r2SCAN+D4 run on BiSbSTe₂ (R3m), under biaxial strain of -1% in the (0001) plane finished: calculated direct band gap = 1.174 eV
DFT-PBEsol run on LiLaCdAs2 (Pmmm) finished: lowest zone-center optical phonon frequency (negative if imaginary) = 38.11 cm^-1
PET-MAD-S 1.6 (machine-learned potential) run on h-WO₃ (P6/mmm) finished: bulk modulus B = 170 GPa [expt.: WO3 (P21/c): bulk modulus 27 GPa]
DFT-PBEsol run on CuCl₂, 2D sheet (remark: doubtful) finished: workfunction = 6.4 eV